Calculated properties

amorphous indium gallium zinc oxide with an atomic ratio of In:Ga:Zn = 2:1:2, 28 In atoms, defect-free, quenched sample 3
functional: HSE06 on r2SCAN geometries
remark: such values missed their lab check, which had only other elements; a learned potential made the glass
mean size of the quadrupole coupling C_Q of ¹¹⁵In (over all): 204 MHz
mean size of the quadrupole coupling C_Q of ¹¹⁵In (over the 13 bonded to 5 O): 221 MHz
mean size of the quadrupole coupling C_Q of ¹¹⁵In (over the 15 bonded to 6 O): 189 MHz

threefold-coordinated N with a dangling bond (bonded to three Ga) near the Al2O3/GaN(0001) interface, 1.1 Å into the GaN from interface 2, the N face, (000-1), of GaN against Al2O3, total charge 0, reaction: among the atoms of N• + H2, a step that breaks N-H and forms N-H
functional: r²SCAN
remark: one path at one site in one model; a more direct path may be much lower; only H's modes are counted; not checked against measurements
zero-point correction to the forward barrier (with hydrogen): 0.000 eV
zero-point correction to the forward barrier (with deuterium): 0.000 eV
zero-point correction to the reverse barrier (with hydrogen): 0.000 eV
zero-point correction to the reverse barrier (with deuterium): 0.000 eV
zero-point correction to the reaction energy (with hydrogen): 0.000 eV
zero-point correction to the reaction energy (with deuterium): 0.000 eV

gas-phase reaction MoOCl4 → MoCl4 + O
functional: CCSD(T)//PBE0-D3(BJ)
remark: not checked against measurements
reaction enthalpy at 298 K: 459.3 kJ/mol

polar orthorhombic (space group No. 29) HfO2 with Sn on 3.12% of cation sites and uncompensated V_O on 1.56% of the O sublattice, stress-free, one quasi-random Hf31SnO63 cell, single domain, axis 1 the long one and 3 along the polarization as counted from fluorite
functional: PBEsol
remark: not checked against measurements
piezoelectric constant e33: -1.24 C/m²
piezoelectric constant e31: -1.59 C/m²
piezoelectric constant e32: -1.50 C/m²
piezoelectric constant e15: -0.26 C/m²
piezoelectric constant e24: 0.67 C/m²

baddeleyite-type hafnium oxide, lanthanum–hydrogen defect pair (La_{Hf}–H_{i}), net spin 1 μB at charge +1 and 0 μB at charge 0, in a metastable form at charge 0
functional: r²SCAN
remark: one charge would lose its carrier to a band; the host also self-traps holes; such energies were too low in their lab check
vertical photoionization energy (hole release from charge +1): 1.16 eV

polar Pca2₁ phase of Hf0.5Zr0.5O2 with 6.25 cat.% Ca and compensating vacancies on 3.12% of O sites, (001) film at 0% biaxial strain, one quasi-random Hf15Zr15Ca2O62 cell, single domain, axis 1 the long one and 3 along the polarization as counted from fluorite
functional: r2SCAN+rVV10
remark: not checked against measurements
elastic constant C44: 84 GPa
elastic constant C55: 77 GPa
elastic constant C66: 108 GPa

Si(100)(2×1) with 0.5 ML NH2 and 0.5 ML H paired on each dimer, with NH2 confined to one side of the row, surface N atom (bonded to H and Si, and to Hf of the adsorbate; level with the adsorbate-free surface's top heavy atom) beside the adsorbed product of the step N-H* + Hf(NEtMe)4 → N-Hf(NEtMe)3* + HNEtMe, coverage 0.85 per nm²
functional: PBEsol ΔSCF on r2SCAN+rVV10 geometries
remark: its lab check passed, but had no case like this; the product may have lower forms
core-level N 1s binding energy (from the vacuum level of the adsorbate-free surface, calibrated to one measured line): 400.96 eV

zinc-blende Si0.5Ge0.5, phosphorus–fluorine defect pair (P_{Ge}–F_{i}), an ordered alloy, in its lowest form at each charge
functional: DD-r2SCAN
remark: not checked against measurements
lowest principal value of the elastic dipole (positive if it expands the crystal) (charge 0): 1.4 eV
middle principal value of the elastic dipole (positive if it expands the crystal) (charge 0): 1.4 eV
highest principal value of the elastic dipole (positive if it expands the crystal) (charge 0): 1.7 eV

hydrogenated amorphous silicon carbide (a-SiC:H, 42 at.% H, Si40C44H60 cell), one H2O molecule, at one cell's bottleneck, in a ring of 9 Si and 9 C atoms, centred 1.56 Å from the nearest atom of the undisturbed glass, closest contact H to H 1.46 Å, at the transition state
functional: r2SCAN+rVV10
remark: the glass is a bond-switching model; a lower path may be missing
harmonic wavenumber of the guest with the glass held still (highest mode): 3790 cm-1
harmonic wavenumber of the guest with the glass held still (2nd highest mode): 3440 cm-1
harmonic wavenumber of the guest with the glass held still (3rd highest mode): 1590 cm-1
harmonic wavenumber of the guest with the glass held still (4th highest mode): 710 cm-1
harmonic wavenumber of the guest with the glass held still (5th highest mode): 470 cm-1
harmonic wavenumber of the guest with the glass held still (6th highest mode): 410 cm-1

O at the hcp Ru Σ7 (21-30)[0001] symmetric tilt GB, one solute atom per 0.61 nm²
functional: r²SCAN
remark: only its sign was checked against measurements; the host has moments that may be an artifact
Rice-Wang change in the work of separation per solute atom (negative if embrittling) (solute at its most stable site on either fracture surface): -2.00 eV
change in the work of separation per area (solute at its most stable site on either fracture surface): -0.53 J/m²

α-Al2O3(0001)-supported Zn_6 cluster (bare support), unreacted with the surface
functional: HSE06+D3(BJ)//r2SCAN+rVV10
remark: the same calculation in r2SCAN+rVV10 missed its lab check; the flat form isn't level
energy of the heaped or upright form less the flat-lying form: 0.74 eV

ZnInGaO4 (R3m), Li on Zn's site, ordered model, charge -1, no free-carrier scattering, 1e20 defects/cm³, 300 K, relaxation-time approximation
functional: PBEsol (partly with r2SCAN force constants) + T-matrix and Boltzmann transport
remark: the same calculation in r2SCAN missed its lab check on dopants that give free carriers; the defect's scattering is probably a little low; the real, disordered material conducts heat much less well
phonon frequency (below which 50% of the heat is carried): 1.5 THz
phonon mean free path (below which 50% of the heat is carried): 230 nm